Calculated properties

With DFT (r2SCAN), we obtain for TaVSe5 (I4mm) (remark: doubtful: it includes the strain energy of another functional's geometry) an enthalpy of formation of -0.29 eV atom⁻¹.
With SevenNet-0 (machine-learned potential), we obtain for Cd2SSe (P4/mmm) an enthalpy of formation of -0.48 eV atom⁻¹.
With MACE-MPA-0 (machine-learned potential), we obtain for VReS3Se (P3m1) (remark: doubtful: it includes the strain energy of another functional's geometry) an enthalpy of formation of -0.49 eV atom⁻¹.
With DFT-PBEsol, we obtain for MgZnO2 (Pmn21) an enthalpy of formation of -2.10 eV atom⁻¹.
With DFT (r2SCAN), we obtain for Al3Ga2As3Sb2 (R3m) an enthalpy of formation of -0.40 eV atom⁻¹.
Calculations on In4Al2P5Sb (Pm) with PBE+D3(BJ) yield an enthalpy of formation of -0.26 eV atom⁻¹.
With DFT (r2SCAN), we obtain for CoCuSbAs (P3m1) (remark: doubtful: it includes the strain energy of another functional's geometry) an enthalpy of formation of -0.03 eV atom⁻¹.
Calculations on GaAl2BN4 (P3m1) with PET-OMat-S (machine-learned potential) yield an enthalpy of formation of -0.92 eV atom⁻¹.
With DFT (r2SCAN), we obtain for Ba3Ti2SnO9 (Cmmm) an enthalpy of formation of -3.13 eV atom⁻¹.
With DFT-PBEsol, we obtain for AgZrS2 (R3m) (remark: doubtful: it includes the strain energy of another functional's geometry) an enthalpy of formation of -1.01 eV atom⁻¹.
With PET-OMat-S (machine-learned potential), we obtain for delta-Ni2Al3 (P-3m1) an enthalpy of formation of -0.61 eV atom⁻¹. Experiment gives Ni2Al3 (P-3m1) a formation enthalpy of -283 kJ/mol (δ, 298 K).
Calculations on Cu2WO4 (Fd-3m) with DFT (r2SCAN) (remark: doubtful: it includes the strain energy of another functional's geometry) yield an enthalpy of formation of -1.35 eV atom⁻¹.
With revPBE, we obtain for ZrSiO4 (Cmmm) an enthalpy of formation of -2.61 eV atom⁻¹. Experiment gives ZrSiO4 (phase not stated) a formation enthalpy of -2033.4 kJ/mol (298 K).
With PET-OMAD-S (machine-learned potential), we obtain for Li4Sb3Br3 (Cm) an enthalpy of formation of -0.85 eV atom⁻¹.
Calculations on K2PbSnCl6 (P4/mmm) with DFT-PBE yield an enthalpy of formation of -1.43 eV atom⁻¹.
Calculations on ZrSi3Ge4 (P3m1) with DFT (LDA) (remark: doubtful: it includes the strain energy of another functional's geometry) yield an enthalpy of formation of 0.18 eV atom⁻¹.
With DFT-PBE, we obtain for TaTi2PdSi4 (Pmmm) an enthalpy of formation of -0.39 eV atom⁻¹.
With PBE+D3(BJ), we obtain for 3C-carborundum an enthalpy of formation of -0.33 eV atom⁻¹. Experiment gives it a formation enthalpy of -65.3 kJ/mol, or -0.338 eV/atom (β, cubic, 298 K).
Calculations on GaScO3 (R3m) with MACE-MPA-0 (machine-learned potential) yield an enthalpy of formation of -2.61 eV atom⁻¹.
With DFT-PBE, we obtain for Ti3V3Tl2C2 (P-4m2) an enthalpy of formation of -0.25 eV atom⁻¹.
Calculations on InS (P63/mmc) with DFT (r2SCAN) yield an enthalpy of formation of -0.49 eV atom⁻¹. Measurements on InS (Pnnm) find a formation enthalpy of -133.9 kJ/mol (298 K).
Calculations on HfTi3Si8 (Pmm2) with PET-OMAD-S (machine-learned potential) yield an enthalpy of formation of -0.67 eV atom⁻¹.
Calculations on AuZnH2 (P4/mmm) with DFT-PBEsol yield an enthalpy of formation of 0.54 eV atom⁻¹.
With PET-MAD-S 1.6 (machine-learned potential), we obtain for rock salt niobium(IV) carbide (Fm-3m) an enthalpy of formation of -0.68 eV atom⁻¹. When it is measured, the formation enthalpy is -134.9 kJ/mol (298 K).
With DFT-PBEsol, we obtain for Ti2NiZn (P4/mmm) an enthalpy of formation of -0.27 eV atom⁻¹.
Calculations on CsCoHfO4 (Imm2) with PBE+U yield an enthalpy of formation of -2.50 eV atom⁻¹.
Calculations on AgCuO4 (Imma) with DFT-PBE (remark: doubtful) yield an enthalpy of formation of 0.17 eV atom⁻¹.
Calculations on Ti8Al4CN3 (P-3m1) with DFT-PBEsol yield an enthalpy of formation of -1.17 eV atom⁻¹.
Calculations on PtAu2NiSi4 (Pm) with DFT (LDA) (remark: doubtful: it includes the strain energy of another functional's geometry) yield an enthalpy of formation of -0.23 eV atom⁻¹.
Calculations on Ca3Hf3Pb2C2 (P-4m2) with PET-MAD-S 1.6 (machine-learned potential) yield an enthalpy of formation of -0.36 eV atom⁻¹.
Calculations on InB3Sb4 (R3m) with DFT (LDA) yield an enthalpy of formation of 0.40 eV atom⁻¹.
With PET-OMAD-S (machine-learned potential), we obtain for CdZn2 (P6/mmm) an enthalpy of formation of 0.09 eV atom⁻¹.